Calculated properties

ordered ZrPtTeS0.5Se2.5 (Pm) | rev-vdW-DF2 | formation energy: -0.8 eV/atom
RbBaBr3 (Pmmn), (100) face, 4.9 Å film | r²SCAN+rVV10 | electron affinity: 1.9 eV